DFT results

HSEsol run on niobium manganese telluride (NbMn₂Te₆) [C2/m], ε_biax = +0.8% in the (010) plane finished: calculated band gap = 0.00 eV
HSE06 run on InGa₄Sb₂As₃ [Imm2] finished: calculated smallest direct gap = 0.428 eV